Computed values

Q: What does WC give for the (110) surface plane of FeNi2 (I4/mmm) (thickness t = 7.0 Å)?
A: The vacuum work function is 4.50 eV.

Task: estimate the SOGGA11 result for a neutral Zn-on-Pt antisite in Y2PtZn5 (P21/m) (32-atom cell).
Answer: electronic density of states near the Fermi level (within about 0.4 eV) 0.509 states/eV per atom

Task: estimate the HSE06 result for LiNd2O3H (Immm).
Answer: maximum site-projected spin moment 2.831 μB

Task: estimate the GGA-PBEsol result for a neutral H interstitial in MnZnFe4O8 (F-43m) (28-atom cell).
Answer: max. displacement of host atoms 0.369 angstrom

Task: estimate the GGA-PBEsol result for a (001) slab of Hf2Ta3 (slab thickness ca. 9 Å, Miller indices {433} in the underlying cubic lattice, Sc substitution at the outermost Hf positions).
Answer: electronic density of states near the Fermi level (within about 0.2 eV) 1.152 states/eV per atom

Q: What does mTASK give for the Nb_Ge defect in thortveitite-type Sc2Ge2O7 (C2/m) (1 of 6 replaced)?
A: The calculated largest gap near EF is 4.579 eV and the calculated energy separation between the highest filled and lowest empty states is 1.014 eV.

Task: estimate the GGA-PBEsol result for the (11-20) surface plane of Sc4C2F (R-3m) (thickness t = 4.9 Å).
Answer: surface energy σ 1.86 J/m^2

Q: What does r²SCAN give for the Pb_In defect in NaInSe2 (R-3m) (1 of 7 replaced)?
A: The cell parameter a is 4.024 angstrom, the lattice parameter c is 20.90 angstrom, the average distance from the dopant site to its 6 nearest neighbors is 2.919 angstrom and the per-atom volume change ΔV/V0 is 1.668 %.

Task: estimate the BEEF-vdW result for ZrTiCuAu3 (Imm2) (remark: doubtful: it includes the strain energy of another functional's geometry).
Answer: formation energy from the elements -0.34 eV atom⁻¹

Task: estimate the SevenNet-0 (machine-learned potential) result for SrNa2SeS (C2/m).
Answer: formation energy from the elements -1.47 eV atom⁻¹

Task: estimate the HSE06 result for LiAgSO4 (I-4).
Answer: calculated largest gap near EF 4.690 eV and calculated energy separation between the highest filled and lowest empty states 4.690 eV

Q: What does LDA give for the Ba_Rb defect in RbBeCl3 (C2/m) (1 of 6 replaced)?
A: The calculated largest gap near EF is 5.021 eV and the calculated energy separation between the highest filled and lowest empty states is 0.000 eV.